Simulation summary

Crystal & Symmetry & System & observed & Method & Result \\
\hline
cadmium(II) oxide (CdO) & No. 87 & - & CdO (rock-salt, Fm-3m): band gap 0.8 eV (298 K, indirect) & r2SCAN & computed band gap 0.62 eV \\
Sc$_{2}$SnSe (scandium tin selenide) & No. 166 & on the lattice of Sc2GeSe & - & HSE06 & lowest optical-branch frequency at the BZ center (negative for an imaginary mode) 154.3 cm-1 \\
wurtzite SiGe & No. 186 & at 1 GPa & - & PBEsol & volume per atom 21.0 Å³/atom \\
Rb$_{3}$Al$_{2}$GaBi$_{3}$H$_{3}$ & No. 146 & - & - & r2SCAN & density 4.975 g/cc; mean distance to the closest neighbouring atom 2.209 Å; lattice parameter a 7.837 Å; lattice constant c 19.02 Å; mean nearest-neighbor distance d$_{NN}$(Ga) 1.632 Å; mean nearest-neighbor distance d$_{NN}$(Al) 1.650 Å \\